DFT results

monoclinic C10H6O6 (No. 15) was studied in r2SCAN+D3(BJ) (remark: without LO-TO splitting), where its maximum zone-center phonon frequency (no LO-TO splitting) equals 3296 cm^-1.

Within PBEsol, Hf3Sn (Pm-3n) (remark: without LO-TO splitting) is found to have a maximum zone-center phonon frequency (no LO-TO splitting) of 206 cm^-1.

monoclinic AgCuAsO3 (No. 7) was studied in r²SCAN (remark: without LO-TO splitting), where its maximum zone-center phonon frequency (no LO-TO splitting) equals 736 cm^-1.

monoclinic Sn2Cd2AsSb3 (No. 5) was studied in PET-MAD-S 1.6 (machine-learned potential) (remark: without LO-TO splitting), where its maximum zone-center phonon frequency (no LO-TO splitting) equals 206 cm^-1.

Nb3Hf2Ta3C8 (P2/m) was studied in PBEsol (remark: without LO-TO splitting), where its maximum zone-center phonon frequency (no LO-TO splitting) equals 702 cm^-1.

Li4IrO4 (I4/m) was studied in HSE06 (remark: not the ground state; without LO-TO splitting), where its maximum zone-center phonon frequency (no LO-TO splitting) equals 755 cm^-1.

Within HSE06+D3(BJ), monoclinic PoSe2 (No. 12) (remark: without LO-TO splitting) is found to have a maximum zone-center phonon frequency (no LO-TO splitting) of 217 cm^-1.

C12H4N4S3 (Pna21) (at 4.5 GPa) was studied in rVV10 (remark: without LO-TO splitting), where its maximum zone-center phonon frequency (no LO-TO splitting) equals 3169 cm^-1.

C3H20N4S10 (Fmm2) was studied in MACE-MPA-0+D3(BJ) (machine-learned potential) (remark: without LO-TO splitting), where its maximum zone-center phonon frequency (no LO-TO splitting) equals 3142 cm^-1.

Within PET-OMat-S (machine-learned potential), monoclinic Sn2PbRb2Se4 (No. 12) (remark: without LO-TO splitting) is found to have a maximum zone-center phonon frequency (no LO-TO splitting) of 188 cm^-1.

Within HISS, SrLaRu2Ge2 (P4mm) (remark: without LO-TO splitting) is found to have a maximum zone-center phonon frequency (no LO-TO splitting) of 269 cm^-1.

monoclinic RuK4O4 (No. 12) was studied in MACE-MPA-0 (machine-learned potential) (remark: without LO-TO splitting), where its maximum zone-center phonon frequency (no LO-TO splitting) equals 614 cm^-1.

Within PBEsol, rhombohedral AlGa2Ni4Lu (No. 166) (remark: without LO-TO splitting) is found to have a maximum zone-center phonon frequency (no LO-TO splitting) of 405 cm^-1.

Within PBEsol, tetragonal Ag2RbPS4 (No. 121) (remark: without LO-TO splitting) is found to have a maximum zone-center phonon frequency (no LO-TO splitting) of 513 cm^-1.

Within PET-OMat-S (machine-learned potential), Sc2PdSb3 (P-4m2) (remark: without LO-TO splitting) is found to have a maximum zone-center phonon frequency (no LO-TO splitting) of 191 cm^-1.

Within PBEsol, rhombohedral AuRbF6 (No. 148) (remark: without LO-TO splitting) is found to have a maximum zone-center phonon frequency (no LO-TO splitting) of 620 cm^-1.

Within PBEsol, orthorhombic CuPdPtSc (No. 47) (remark: without LO-TO splitting) is found to have a maximum zone-center phonon frequency (no LO-TO splitting) of 243 cm^-1.

Ni2Ag2Sn3 (Amm2) was studied in PET-OMat-S (machine-learned potential) (remark: without LO-TO splitting), where its maximum zone-center phonon frequency (no LO-TO splitting) equals 194 cm^-1.

tetragonal AlCuAg2Se4 (No. 82) was studied in PET-MAD-S 1.6 (machine-learned potential) (remark: without LO-TO splitting), where its maximum zone-center phonon frequency (no LO-TO splitting) equals 345 cm^-1.

rhombohedral Zn4MgS2Se3 (No. 160) was studied in PET-OMat-S (machine-learned potential) (remark: without LO-TO splitting), where its maximum zone-center phonon frequency (no LO-TO splitting) equals 340 cm^-1.

CaTiH6 (R-3m) was studied in PET-MAD-S 1.6 (machine-learned potential) (remark: without LO-TO splitting), where its maximum zone-center phonon frequency (no LO-TO splitting) equals 1613 cm^-1.

orthorhombic InFeMn (No. 62) was studied in SevenNet-l3i5 (machine-learned potential) (remark: doubtful: it relaxed to a cell whose proportions differ from the given one's by over 8%; without LO-TO splitting), where its maximum zone-center phonon frequency (no LO-TO splitting) equals 225 cm^-1.

tetragonal InNb8 (No. 139) was studied in PBEsol (remark: without LO-TO splitting), where its maximum zone-center phonon frequency (no LO-TO splitting) equals 235 cm^-1.

Within PBEsol, cubic CdAuLaCa (No. 216) (remark: without LO-TO splitting) is found to have a maximum zone-center phonon frequency (no LO-TO splitting) of 168 cm^-1.